{"compound": "indium arsenide", "system": "B-for-In substitution, neutral", "method": "PBEsol", "remark": "the host's gap nearly or wholly closes in this functional", "stretching force constant between B and As (the 4 nearest As) [eV/Å²]": 3.7}